With PBEsol on HSE06 geometries, we obtain for Cl substituting for O paired with the F interstitial in baddeleyite (ZrO2) (charge -1, spin 1/2, on the O site with 3 Zr at a mean 2.09 Å, about C1 symmetry, nucleus: Zr with 7 O at 2.05 to 2.28 Å, 5.63 Å from the atom with the most spin) (remark: not checked against measurements) a quadrupole interaction constant eQV_zz/h for zirconium-91 of -23.1 MHz.